formula  system  method  remark  result
H interstitial near the o-HfO2(100)/a-SiO2 interface  orthorhombic HfO2, 4.0 Å from interface 2, O CN = 1 at q = +1, Hf CN = 3 at q = -1  r2SCAN  one site in one model; a metastable level in HSE06; the H stays a proton, with its electrons on the stack's own atoms; the same calculation in HSE06 missed its lab check  transition level above valence band of orthorhombic HfO2 (+1/0) 4.39 eV; transition level above valence band of orthorhombic HfO2 (0/-1) 1.94 eV
an O vacancy near the interface of orthorhombic HfO2(100) on amorphous Al2O3  0.1 Å into the amorphous Al2O3 from interface 2, at a site bonded to 2 Al + 2 Hf  TASK  one site in one model; the same calculation in HSE06 missed its lab check  transition level above valence band of orthorhombic HfO2 (0/-1) 4.96 eV; transition level above valence band of orthorhombic HfO2 (-1/-2) 5.37 eV